Q: What does LC-ωPBE-D3(BJ)/SMD//B3LYP-D4 give for the conversion of NH3 + Ge(OH)3(OGe(OH)3) to Ge(OH)3(NH2) + Ge(OH)4 in water (undissociated molecules at 1 mol/L in pure water, no explicit solvent) (remark: checked against only a few measurements)?
A: The Gibbs free energy of reaction at 25 °C is 13.2 kJ/mol.

Q: What does HSE06 on r2SCAN geometries give for an O atom (bonded to 1 In and 3 Zn; 3.81 Å from the defect) at an O vacancy (charge +2; the missing O was bonded to 1 Ga and 2 Zn; nearest metals Zn at 1.9 Å, Ga at 2.1 Å, Zn at 2.6 Å, Zn at 2.8 Å and Zn at 3.3 Å) in amorphous InGaZnO4 (remark: such values missed their lab check; a learned potential made the glass)?
A: The C_Q(¹⁷O) is 3.74 MHz.

Task: estimate the rev-vdW-DF2//r2SCAN+rVV10 result for the reaction O-H* + Y(MeCp)3 → O-Y(MeCp)2* + MeCpH (first ligand exchange) on hydroxylated (101) surface of α-cristobalite SiO2, 4.9 OH nm⁻², all single silanols (1.63 nm² cell) (remark: r2SCAN+rVV10 missed its lab check on barriers).
Answer: activation barrier relative to the adsorbed state 0.49 eV, transition state energy with respect to the isolated reactants -0.70 eV, energy barrier of the reverse surface reaction, from adsorbed products 0.78 eV and effective energy barrier including the desorption step (largest climb from any state to any later state) 0.73 eV

Task: estimate the optB88-vdW//rev-vdW-DF2 result for Mo((CH3)3CN)(N(CH3)2)2 adsorbed on Si-terminated tetragonal MoSi2(112) (remark: the same calculation in rev-vdW-DF2 missed its lab check).
Answer: energy of formation from Mo(s), CH4(g), NH3(g) and H2(g) 3.62 eV